DFT results

* low-cristobalite SiO$_2$(101) (single-silanol coverage: 4.9 nm⁻²), band of the bend of OH bonded to Si (mixed with the Si-O stretch of OH bonded to Si; the 2nd highest in wavenumber of 3 such; one mode per cell) at the reacting site after the step O-H* + SiPh(OMe)3 → O-SiPh(OMe)2* + MeOH, slab model with a cell area of 1.6 nm²: rev-vdW-DF2 (remark: such values missed their lab check in r2SCAN+rVV10; the product may have lower forms) harmonic wavenumber 906 1/cm